- diamond cubic Si, Mg_Si, charge +1, Td symmetry, atom: the defect's Mg, with 4 Si as neighbours: r²SCAN single-atom (Einstein) wavenumber (stiffest axis, with all other atoms held) 250 cm-1, single-atom (Einstein) wavenumber (middle axis, with all other atoms held) 250 cm-1, single-atom (Einstein) wavenumber (softest axis, with all other atoms held) 237 cm-1, single-atom (Einstein) wavenumber (stiffest axis, with all other atoms held, 64-site cell, one k-point) 253 cm-1